First-principles data

Crystal, Symmetry, System, Method, Result
(1 0 0)-oriented Ti3O4 surface, "C2/m, monoclinic", on: cation, r2SCAN+U, E_ads(CO) on a metal or metalloid ion -1.45 eV
MgCoGaO4, Imma, (001) surface, r2SCAN meta-GGA, E_ads(CO) on a metal or metalloid ion -1.43 eV
(1 1 -1)-oriented monoclinic V2O3 surface, -, on: cation, r2SCAN+U, E_ads(CO) on a metal or metalloid ion -0.92 eV; E_ads(H2O) on a metal or metalloid ion -1.19 eV; E_ads(CO) − E_ads(H2O) on a metal or metalloid ion 0.28 eV
(0 0 1)-oriented Cu2NiTcO4 surface, "P-1, triclinic", on: cation, r2SCAN+U, E_ads(CO) on a metal or metalloid ion -0.87 eV
(01-12)-oriented FeMo(BO3)2 surface, "R-3, rhombohedral", on: cation, r2SCAN+U, E_ads(CO) on a metal or metalloid ion -0.40 eV; E_ads(H2O) on a metal or metalloid ion -0.83 eV; E_ads(CO) − E_ads(H2O) on a metal or metalloid ion 0.42 eV
(0 1 0)-oriented monoclinic TiO surface, -, on: cation, r2SCAN+U, E_ads(CO) on a metal or metalloid ion -3.45 eV; E_ads(H2O) on a metal or metalloid ion -0.62 eV; E_ads(CO) − E_ads(H2O) on a metal or metalloid ion -2.83 eV
(1 0 0)-oriented Sr2CuNi2V3O12 surface, "C2/c, monoclinic", on: cation, r2SCAN+U, E_ads(CO) on a metal or metalloid ion -1.17 eV
(0001)-oriented Mo2O3 surface, "R-3c, rhombohedral", on: cation, r2SCAN+U, E_ads(CO) on a metal or metalloid ion -0.63 eV; E_ads(H2O) on a metal or metalloid ion -0.89 eV; E_ads(CO) − E_ads(H2O) on a metal or metalloid ion 0.26 eV